Q: What does PET-OMat-S (machine-learned potential) give for tetragonal Re5V3 [P4/mmm, No. 123]?
A: The bulk modulus is 285 GPa.

Q: What does PBEsol give for tetragonal AuCu3 [I4/mmm, No. 139] (+3% [001] uniaxial strain)?
A: The density of states within about 0.2 eV of the Fermi level is 0.280 states/eV per atom, the mean Fermi velocity is 10.39 10⁵ m/s, the energy relative to the unstrained cell is 3.004 meV/atom and the uniaxial stress, positive in tension is 2.675 GPa.

Q: What does rVV10 give for monoclinic BaSe4SrTl4 [P2/m, No. 10] (remark: doubtful)?
A: The electron effective mass is 0.44 electron masses.

Q: What does PBEsol give for monoclinic BaMg2O7Si2 [C2/c, No. 15] (+2% [100] uniaxial strain)?
A: The electron effective mass is 0.42 electron masses.

Q: What does SevenNet-0 (machine-learned potential) give for tetragonal CoNi3V4 [P4/mmm, No. 123]?
A: The volume is 12.4 Å³ per atom.

Q: What does r²SCAN+rVV10 give for trigonal Mo2Se3Te5W2 [P3m1, No. 156] (under biaxial strain of -3% in the (0001) plane)?
A: The electron effective mass is 0.47 electron masses.

Task: estimate the r2SCAN result for monoclinic AsCs2Cu2PRb2 [Pm, No. 6].
Answer: hole mass (harmonic mean over directions) 1.166 m_e

Q: What does TPSS give for monoclinic Al2GaIn5Sb8 [Cm, No. 8]?
A: The density of states within about 0.4 eV of the Fermi level is 0.371 states/eV per atom.

Q: What does r2SCAN give for monoclinic CRe2Si2Y2 [C2/m, No. 12] (pressure: 6 GPa)?
A: The calculated band gap is 0.00 eV.

Task: estimate the SCAN result for Ge2H12B2N2 [P21/c].
Answer: electron effective mass 0.74 electron masses

Q: What does PBEsol give for hexagonal Fe6Ge6Hf [P6/mmm, No. 191] (under biaxial strain of -2.4% in the (10-10) plane)?
A: The calculated band gap is 0.00 eV.

Task: estimate the PBEsol result for orthorhombic AlN4ScY2 [Pmm2, No. 25] (remark: doubtful: the gap is so narrow that the bands may be inverted).
Answer: electron effective mass 0.25 electron masses

Q: What does HSE06 give for tetragonal Ag6AlMg [P4/mmm, No. 123]?
A: The calculated band gap is 0.00 eV.

Task: estimate the PBEsol result for Li2PbSnS2Se2 [P2] (P2 order with 44% unlike pairs).
Answer: volume 23.1 Å³ per atom

Task: estimate the r2SCAN result for high-pressure clinoenstatite (MgO3Si) (+2% (100) biaxial strain, out-of-plane dimension fixed).
Answer: median energy of the optical transitions 13.38 eV, energy relative to the unstrained cell 6.868 meV/atom and mean in-plane stress, positive in tension 5.634 GPa

Task: estimate the optB88-vdW result for tetragonal CuF4Sr [I41/a, No. 88].
Answer: magnetic moment 0.17 μB per atom

Q: What does SCAN+rVV10 give for Sn2Pb3Si3 [Amm2]?
A: The density of states within about 0.2 eV of the Fermi level is 0.113 states/eV per atom.

Task: estimate the PBEsol+DMFT result for tetragonal CuNi2S4V [P-42m, No. 111].
Answer: calculated band gap 0.00 eV

Q: What does LDA give for monoclinic As4Ca3Cd2 [C2/m, No. 12]?
A: The volume is 22.3 Å³ per atom.

Q: What does SevenNet-l3i5 (machine-learned potential) give for FePdNi [Amm2]?
A: The lowest optical phonon at the zone centre (negative if imaginary) is 85.58 cm⁻¹.

Q: What does SevenNet-l3i5 (machine-learned potential) give for orthorhombic La3Ni2Sn7 [Cmmm, No. 65]?
A: The formation energy is -0.66 eV per atom.

Q: What does rev-vdW-DF2 give for trigonal F6GaInSn [P3, No. 143]?
A: The lattice constant a is 5.764 Å, the lattice constant c is 5.079 Å, the density is 4.741 g/cm³ and the mean distance to the nearest neighbour is 2.040 Å.

Q: What does HSE06 give for BaSeCl [C2/m] (on the lattice of BaSCl)?
A: The calculated smallest direct gap is 2.839 eV and the hole mass (harmonic mean over directions) is 2.830 m_e.

Task: estimate the r2SCAN result for monoclinic Cd2In3TaZn [C2/m, No. 12].
Answer: density 8.910 g/cm³, mean distance to the nearest neighbour 2.959 Å, lattice constant a 10.20 Å, lattice constant b 6.005 Å, lattice constant c 5.989 Å and β of the conventional cell 124.0 °